DFT-PBEsol gives V2FeAu in P4/mmm (at 4 GPa) a change in volume of -1.937 %.